First-principles data

## post-reaction complex for the gas-phase ligand metathesis Nb(CH3)3Cl2 + Zn(C2H5)2 → Nb(C2H5)(CH3)3Cl + Zn(C2H5)Cl, singlet
ωB97X-D3(BJ) results
Nb-Cl distance (bond that the reaction breaks): 2.61 Å
Nb-Cl Mayer bond order (bond that the reaction breaks): 0.57
Zn-C distance (bond that the reaction breaks): 2.97 Å
Zn-C Mayer bond order (bond that the reaction breaks): 0.05
Nb-C distance (bond that the reaction forms): 2.18 Å
Nb-C Mayer bond order (bond that the reaction forms): 1.00

## transition state for the gas-phase ligand-exchange reaction NbH2Cl3 + SiH4 → NbH3Cl2 + SiH3Cl, singlet path
ωB97X-D3(BJ) results
Nb-Cl distance (breaking bond): 2.53 Å
Nb-Cl Mayer bond order (breaking bond): 0.55
Si-H distance (breaking bond): 1.81 Å
Si-H Mayer bond order (breaking bond): 0.29
Nb-H distance (forming bond): 1.77 Å
Nb-H Mayer bond order (forming bond): 0.62